Computed values

Calculations on the reaction H2S(g) → SH* + H* (dissociative adsorption) at the two atoms of one dimer (bare Si and bare Si) on clean Si(001)-(2×1) (2.36 nm² cell) with r2SCAN+rVV10 (remark: not checked against measurements) yield an adsorption energy before reaction (negative if bound) of -1.01 eV and a reaction energy relative to the separated reactants of -2.66 eV. With DFT-LDA, we obtain for P42/nmc-phase ZrO₂ with 1.56% O-site vacancies left uncompensated (clamped to the polar phase's (001) plane at 0% biaxial strain, in its own lowest orientation, Zr32O63 cell) (remark: not checked against measurements) a smallest of the three pseudocubic lattice parameters of 5.016 Å, an intermediate pseudocubic lattice constant of 5.017 Å and a longest pseudocubic lattice constant of 5.213 Å. Calculations on the gas-phase dissociative ionization e⁻ + GeBrI → GeI⁺ + Br + 2 e⁻ with CCSD(T)//ωB97X-D3(BJ) (remark: not checked against measurements) yield a thermochemical threshold at 0 K of 10.47 eV. With PBEsol on r2SCAN geometries, we obtain for Ni substituting for Ag at an intrinsic stacking fault (ISF) on (111) in cubic elemental silver [Fm3̄m] (remark: not checked against measurements) an E_seg at the site nearest the fault plane, negative for binding of 0.036 eV and an E_seg at the most stable site near the fault, negative for binding of 0.000 eV. Calculations on (ethylcyclopentadienyl)(pyrrolyl)ruthenium adsorbed on a full inhibitor layer of aniline (bound by aniline → C6H6N* + ½ H2; 1.9 per nm²) on clean (0001) facet of Ru (1.57 nm² cell) with transition-state theory on r2SCAN+rVV10 (remark: not checked against measurements; the inhibitors move aside, over an unknown barrier; with estimated vibrations) yield an Arrhenius activation energy of molecular desorption at 250 °C of 1.89 eV, a log10(A_des / s⁻¹) for molecular desorption at 250 °C of 18.4, a log10 of the rate coefficient for molecular desorption in s⁻¹ at 150 °C of -4.2, a log10 of the rate coefficient for molecular desorption in s⁻¹ at 250 °C of 0.2 and a log10 of the rate coefficient for molecular desorption in s⁻¹ at 350 °C of 3.1. With RPBE on r2SCAN geometries, we obtain for Co on Si's site in Ti5Si3 [P63/mcm] (rich limits set by the pure elements or spontaneous vacancies, ignoring other compounds) (remark: not checked against measurements) a Co impurity formation energy in the Ti-rich limit, referenced to bulk Co of -0.17 eV and a Co impurity formation energy in the Si-rich limit, referenced to bulk Co of 1.83 eV. With ωB97M-V//PBE0-D3(BJ) in PySCF, we obtain for the gas-phase reaction MoO2Cl2(AsH3) → MoO2Cl2 + AsH3 (remark: this method missed its lab check) a bond dissociation enthalpy (BDE) at 298 K of 10.7 kJ mol⁻¹. Calculations on a neutral Ga atom on Si's site in H-terminated 4H-SiC(0001) (0.98 nm² cell) with r2SCAN+rVV10 (remark: a state is metallic, and so sensitive to the k-mesh) yield a mean length of the Ga atom's bonds to the host (in the third atomic layer) of 2.01 Å and a mean length of the Ga atom's bonds to the host (in the fifth atomic layer) of 2.00 Å. With one-shot HSE06 on r2SCAN+rVV10 orbitals and geometries, we obtain for a free-standing (001) film of 12 cation layers cut from polar orthorhombic (Pca21) Hf0.5Zr0.5O2 (polar axis c, Hf and Zr in alternate planes, with 1 × (F⁻ added on the positive face and O replaced by F on the negative face) per 26 Å² cell) (remark: not checked against measurements; rough, as the bare film leaves this phase) a formation energy per surface charge pair from the bare film and HF, with H₂O as byproduct (negative values are favorable) of -1.596 eV. Calculations on N on O's site in α-quartz SiO2 [P3221] (charge 0, C1 symmetry, atom: the defect's N, with 2 Si as neighbours) with r2SCAN meta-GGA yield a highest local vibrational mode (LVM) frequency with only this atom allowed to move of 974 cm^-1, a middle principal Einstein frequency of the atom with the rest of the lattice held fixed of 450 cm^-1 and a single-atom vibrational frequency in the softest direction with all other atoms frozen of 329 cm^-1. Calculations on MoO2Cl2 adsorbed on a full inhibitor layer of aniline (bound by aniline → aniline*; 0.9 per nm²) on amorphous Al₂O₃ bearing 7.2 fluorine atoms per square nanometer (1.11 nm² cell, gas at 10 Pa) with transition-state theory on rev-vdW-DF2//r2SCAN+rVV10 (remark: not checked against measurements; one patch of a glass that a learned potential made; the slab has a lower form; with estimated vibrations) yield a log10 of the equilibrium fractional coverage by the intact molecule at 400 °C, ignoring reactions of -7.9. Calculations on the gas-phase ion-pair formation e⁻ + FeCp2 → FeCp⁺ + Cp⁻ + e⁻ with PBE0-D3(BJ)//ωB97X-D3(BJ) (remark: not checked against measurements) yield a thermochemical threshold at 0 K of 8.74 eV. Calculations on heavily doped Si (Fd-3m) with Sb substituting for 0.463% of the host atoms (2.3×10²⁰ cm⁻³) (periodic array of neutral dopants, at the undoped r2SCAN lattice, no spin-orbit coupling) with LAK on r2SCAN geometries (remark: not checked against measurements) yield an E_F − E_C of 0.114 eV. With r2SCAN ΔSCF on r2SCAN+rVV10 geometries, we obtain for a surface O atom (bonded to 2 H and In; donating an H bond to Cl, donating an H bond to O; 0.2 Å above the adsorbate-free surface's top heavy atom) beside intact adsorbed BCl3 on a-InGaZnO₄ (6.9 OH/nm²) (coverage 0.86 per nm²) (remark: its lab check passed, but had no case like this; one small patch, and a learned potential made the glass; the surface is metastable, as it has a lower form; a bond of the surface opens) an O 1s core-electron binding energy (CEBE) from the adsorbate-free substrate's vacuum level on a scale anchored to one measured line of 538.51 eV, an oxygen 1s core-electron binding energy shift (ΔCEBE) from the same level in the substrate of 3.97 eV, an O 1s initial-state shift vs. the substrate line of 2.11 eV and a core-hole screening contribution to the O 1s BE shift relative to the substrate signal of 1.86 eV. With r2SCAN meta-GGA, we obtain for Co impurity at the fcc Cu Σ9[11̄0](111)/(1̄1̄5) asymmetric tilt grain boundary (substituting for Cu 3.5 Å from the boundary plane, one solute atom per 1.00 nm²) (remark: this method missed its lab check) a ΔE_seg (bulk Cu substitutional reference, negative = exothermic segregation) of 0.03 eV. Calculations on an isolated 0.75 nm thick (110) slab of cubic cobalt disilicide [Fm3̄m] (4 atomic layers, with 5 H atoms/nm² adsorbed in an ordered layer on the top face, 300 K, current along [001]) with PBEsol on rescaled r2SCAN geometries (remark: not checked against measurements) yield a ballistic conductance per width G/W at -0.2 eV relative to the Fermi level of 4.76 G₀/nm, a ballistic conductance per width G/W at -0.1 eV relative to the Fermi level of 5.25 G₀/nm, a ballistic conductance per width G/W at +0.1 eV relative to the Fermi level of 4.42 G₀/nm and a ballistic conductance per width G/W at +0.2 eV relative to the Fermi level of 3.65 G₀/nm. When TaN (phase not stated) is measured, the formation enthalpy is -252.3 kJ/mol (298 K). With r2SCAN meta-GGA, we obtain for hexagonal tantalum mononitride [P6̄m2] a formation enthalpy of -1.31 eV atom⁻¹. With CCSD(T)//ωB97X-D3(BJ), we obtain for the addition reaction VOCl₃ + SiH₄ → V(SiH₃)(OH)Cl₃ in the gas phase (remark: not checked against measurements; a large T1 diagnostic; its basis overbinds saddles with such heavy atoms, so the barrier is probably too low) an enthalpy barrier at 298 K with respect to the free reactants on the singlet potential energy surface of 165.0 kJ mol⁻¹. Calculations on planar-constrained hexagonal h-GaN with 16.7% of the cations replaced by Lu (clamped to the wurtzite phase's (0001) plane at +1% biaxial strain, one quasi-random Ga40Lu8N48 cell) with r2SCAN+rVV10 (remark: not checked against measurements) yield a relative energy with respect to the wurtzite film of 405.5 meV per formula unit. With ωB97M-V//ωB97X-D3(BJ), we obtain for gaseous PbCl3 (name: lead trichloride) a Cl(3p) character of the hole left by vertical ionisation of 58 %, a Pb(6s) character of the hole left by vertical ionisation of 25 %, a Pb(6p) character of the hole left by vertical ionisation of 14 % and a r_rms (ionized orbital, vertical ionization) of 2.3 Å. With transition-state theory on ωB97M-V//r2SCAN+rVV10, we obtain for the reaction O-H* + Hf(NMe2)4 → O-Hf(NMe2)3* + HNMe2 (Hf(NMe2)4 = tetrakis(dimethylamido)hafnium) at a full inhibitor layer of acetic acid (bound by AcOH + OH* → C2H3O2* + H2O; 4.5 per nm²), less one molecule per cell, on hydroxylated monoclinic ZrO2(-111), with 4.5 bridging OH per nm² (1.33 nm² cell, gas at 10 Pa) (remark: not checked against measurements; from a constrained structure, not a true saddle; with estimated vibrations) a log10 of the net rate per site in s⁻¹ at 150 °C, for this reaction in the absence of competing ones of 4.1, a log10 of the net rate per site in s⁻¹ at 250 °C, for this reaction in the absence of competing ones of 3.5 and a log10 of the net rate per site in s⁻¹ at 350 °C, for this reaction in the absence of competing ones of 1.7. Calculations on LiTaO3 [R3c] (LiNbO3-type structure, in tension along [2-1-13], other stresses relaxed) with RPBE yield a true stress at 6.9% elongation of 7.02 GPa, a true stress at 7.5% elongation of 6.71 GPa and a true stress at 10% elongation of 4.92 GPa. Calculations on the gas-phase reaction Ga(nBu)Cl2 → GaHCl2 + C4H8 (C4H8: 1-butene) with transition-state theory on r2SCAN-D4//PBE0-D3(BJ) (remark: not checked against measurements) yield a log10 k∞ (s⁻¹) at 200 °C of -5.2, a log10 k∞ (s⁻¹) at 300 °C of -2.0 and a log10 k∞ (s⁻¹) at 400 °C of 0.3. With PBEsol on rescaled r2SCAN geometries (VASP), we obtain for Si on P's site at the intrinsic stacking fault on (111) in GaP [F-43m] (charge -1) (remark: not checked against measurements; uncertain by about 0.005 eV from the potential step across the fault) a dopant segregation energy at the site closest to the fault plane, taken from the side of the polar fault with the lower dopant energy, negative values meaning segregation is favored of 0.006 eV and a minimum segregation energy over sites near the planar fault, for the side of the polar fault on which the defect has the lower energy, negative if bound to the fault of -0.002 eV.